Task: estimate the r²SCAN result for Pb2NiPaS5 (space group Cmc2_1, no. 36).
Answer: distance to the next valence band of its spin 0.01 eV

Q: What does r²SCAN give for La2ScMgO (space group P4/mmm, no. 123)?
A: The mean Bader basin volume (La) is 29.5 Å³, the mean Bader basin volume (Sc) is 25.5 Å³, the mean Bader basin volume (Mg) is 24.1 Å³ and the mean Bader basin volume (O) is 13.3 Å³.

Task: estimate the r²SCAN result for Ca2Pd4Ge3Si (space group P-4m2, no. 115).
Answer: plasma frequency 5.33 eV, rms Fermi velocity 6.88 ×10⁵ m/s, resistivity times mean free path 12.2 ×10⁻¹⁶ Ω m², lowest plasma frequency 3.63 eV, highest plasma frequency 6.00 eV and resistivity times mean free path along best axis 9.34 ×10⁻¹⁶ Ω m²

Task: estimate the r²SCAN result for Ti3Fe2Pd2As4 (space group Pm, no. 6).
Answer: nearest neighbours (Fe–As) 2.41 Å, nearest neighbours (Pd–As) 2.44 Å and nearest neighbours (Ti–As) 2.49 Å